Calculated properties

## forsterite (Mg<sub>2</sub>SiO<sub>4</sub>), at 1.5 GPa
GGA-PBEsol results
maximum distance from Mg to its first-shell neighbors: 2.197 Å
volumetric change: -1.156 %

## Mg3Zn2CdO6 in Pm, -1.6% uniaxial strain along [010]
r²SCAN results
maximum distance from Mg to its first-shell neighbors: 2.001 Å
mean lateral strain ε<sub>lat</sub>: 0.553 %

## Mg<sub>2</sub>GeSiN<sub>4</sub> in No. 7, +0.75% strain applied along the [010] axis
GGA-PBE results
maximum distance from Mg to its first-shell neighbors: 2.128 Å
mean lateral strain ε<sub>lat</sub>: -0.193 %

## thortveitite-type Mg<sub>2</sub>As<sub>2</sub>O<sub>7</sub>, -1% biaxial strain parallel to (001)
GGA-PBE results
maximum distance from Mg to its first-shell neighbors: 2.203 Å
strain component in the direction normal to (001): 0.889 %

## MgZn<sub>7</sub>O<sub>8</sub> in No. 12, -0.5% biaxial strain parallel to (001)
GGA-PBEsol results
maximum distance from Mg to its first-shell neighbors: 2.121 Å
strain component in the direction normal to (001): 0.515 %

## LiMgN in Pnma, -1.5% biaxial strain in the (100) plane
GGA-PBEsol results
maximum distance from Mg to its first-shell neighbors: 2.159 Å
strain component in the direction normal to (100): 0.812 %

## MgZn3O4 in Cm, +0.5% uniaxial strain along [001]
GGA-PBEsol results
maximum distance from Mg to its first-shell neighbors: 1.978 Å
mean lateral strain ε<sub>lat</sub>: -0.183 %

## Mg<sub>5</sub>ZnO<sub>6</sub> in No. 65, at 4 GPa
GGA-PBEsol results
maximum distance from Mg to its first-shell neighbors: 2.104 Å
volumetric change: -2.282 %